According to PET-MAD-S 1.6 (machine-learned potential), ordered Na3OBr0.5Cl0.5 (Fm-3m) (remark: doubtful: the cell and its end members may not have kept one structure) has a ΔH_mix relative to Na3OCl (Pm-3m) and Na3OBr (Pm-3m) of 1.178 meV atom⁻¹.